Computed values

CdH2S2O8 [P21/c] | r²SCAN+rVV10 | layer thickness between outermost nuclei 5.68 Å | layer spacing in the crystal 6.39 Å | shortest contact between layers 1.56 Å
(10-11)-oriented Sn4AuNi2 surface [R-3m], terminated by Sn over Sn and Ni | r2SCAN | surface energy 0.81 J/m2
NbS3-HP [P21/m], single Nb ↔ S site swap, charge: 0 | r²SCAN+rVV10 (remark: ends as another defect, in which an exchanged atom lies far from the site that it was given) | energy to exchange two nearby atoms 3.79 eV
V1.875Ru0.125O5 [Pmmn], randomly mixed alloy | r²SCAN+rVV10 | formation energy -2.38 eV/atom
PtZnSr3O6 [R-3c], Zn antisite on the Sr site, at the defect's most favorable μ limit | r²SCAN with HSE06 band edges (remark: further charges may be stable) | formation energy with Fermi level in mid gap 1.64 eV
(01-1)-oriented C14H14CuN4O8 surface [P-1], terminated by H over H (out of CH), C (out of CH), O, H (out of CH), CN, C (out of CH) and CH, from the bulk band edges | r²SCAN+rVV10 | electron affinity 2.99 eV
LuCuO3 [Pnma], neutral Cu vacancy, Cu-rich | r2SCAN | unrelaxed formation energy 5.00 eV | change of net moment 2.9 μB
AlInP2 [I-42d], O incorporated on the P sublattice | r²SCAN with HSE06 band edges | emission width at 300 K (electron capture at charge 0) 0.44 eV
Ti2PbO6 [C2/m], Ti monovacancy | r²SCAN with HSE06 band edges | unpaired electrons (charge +4) 0.00 | unpaired electrons (charge +3) 1 | unpaired electrons (charge +2) 0.00 | unpaired electrons (charge +1) 1 | unpaired electrons (charge 0) 2 | unpaired electrons (charge -1) 1
Al3GaSb4 [P-43m], C incorporated on the Sb sublattice | r²SCAN+rVV10 with HSE06 band edges | transition level above valence band (0/-1) 0.04 eV | transition level below conduction band (0/-1) 1.08 eV
(11-20)-oriented MnSrSeO6 surface [P312], terminated by O over O and O | r²SCAN+U | filled surface states above valence top 0.95 eV | empty surface states below conduction bottom 0.28 eV | tensile surface stress averaged over directions 0.5 N/m
GeNb2O6 [Cc] | r2SCAN | formation energy -2.53 eV/atom
W3Si4 [I4/mmm], neutral Si monovacancy, 4e site (0, 0, 0.43), under Si-rich conditions | r2SCAN | formation energy 2.53 eV
InCdPSe [R3m], H interstitial, at the defect's most favorable μ limit | r²SCAN+rVV10 with HSE06 band edges | formation energy with Fermi level at valence band top (charge +1) 0.63 eV | formation energy with Fermi level at valence band top (charge 0) 1.98 eV | formation energy with Fermi level at valence band top (charge -1) 3.46 eV
AgGaSiS4 [I-4], Ni on Ga's site, in the growth that favours it most | r²SCAN with HSE06 band edges (remark: further charges may be stable) | formation energy with Fermi level at valence band top (charge -3) 9.40 eV
Zn2TeSe [I-42d], Zn monovacancy, at the defect's most favorable μ limit | r²SCAN+rVV10 with HSE06 band edges (remark: further charges may be stable) | formation energy with Fermi level at valence band top (charge -1) 2.25 eV | formation energy with Fermi level at valence band top (charge -2) 3.08 eV
(100)-oriented SnMoTi2 surface [P4/mmm], terminated by half a plane of Ti over MoSn | r2SCAN | surface energy 2.12 J/m2
(010)-oriented InTb3S6 surface [Pnnm], terminated by half a plane of In over S, from the bulk band edges | r2SCAN (remark: 4f levels left out) | electron affinity 5.09 eV
Sn6Ru4Ca [I-42m], neutral Ca monovacancy, under calcium-rich conditions | r2SCAN | formation energy 3.38 eV
alpha-TaBiO4, Bi monovacancy | HSE06 | transition level above valence band (+3/+2) 0.48 eV | transition level below conduction band (+3/+2) 3.97 eV | transition level above valence band (+2/+1) 0.94 eV | transition level below conduction band (+2/+1) 3.51 eV | transition level above valence band (+1/-3) 1.21 eV | transition level below conduction band (+1/-3) 3.24 eV
Zr5SiSb3 [P63/mcm], isolated Rh solute atom | r2SCAN (remark: it replaces Si; with a chemical potential of -1.56 eV for the replaced atom) | heat of solution from its element -1.45 eV
(101)-oriented GdNaO2 surface [I41/amd], terminated by Na over O, from the bulk band edges | r2SCAN | electron affinity 0.31 eV
AgCuAl2S4 [I-42m], N on S's site | HSE06 (remark: further charges may be stable) | transition level above valence band (0/-1) 0.71 eV | transition level below conduction band (0/-1) 1.87 eV
Sn0.119Ge0.881O2 [P42/mnm], randomly mixed alloy | HSE06 | computed band gap 3.51 eV